Computed values

formula	space group	functional	nearest neighbours (H–N) [Å]	nearest neighbours (C–H) [Å]	nearest neighbours (C–N) [Å]	nearest neighbours (C–S) [Å]
C5H6N6S4	#2	r²SCAN+rVV10	1.01	1.09	1.30	1.74